Computed values

- GaAl<sub>4</sub>P<sub>4</sub>As [R3m], at 8 GPa: DFT (PBEsol) (remark: without LO-TO splitting) highest zone-center phonon 507 cm-1
- Mn2ZrTiO6 [R3]: DFT (PBEsol) electron effective mass 2.21 m_e
- Cd2Mg2S3Te [Pmmm], at 4 GPa: AM05 volume 20.1 Å³/atom
- ZrPtSn [F-43m]: MS2 shear modulus (Hill average) 72.07 GPa, Young's modulus (Hill average) 186.6 GPa, elastic constant C11 236.5 GPa, elastic constant C12 108.6 GPa, elastic constant C44 78.05 GPa
- LaS$_8$ScTa$_2$ [Cm]: r2SCAN meta-GGA volume 24.2 Å³/atom
- cadmium diarsenide [I4<sub>1</sub>22], +3% biaxial strain in the (001) plane: r2SCAN meta-GGA energy relative to the unstrained cell 9.215 meV/atom, mean in-plane stress, positive in tension 1.928 GPa
- Ge<sub>7</sub>Sn<sub>3</sub> [Imm2]: SevenNet-l3i5 (machine-learned potential) formation energy 0.02 eV/atom
- Ge<sub>2</sub>SSe, two-dimensional (2D) nanosheet: DFT (PBEsol) ionization potential 4.38 eV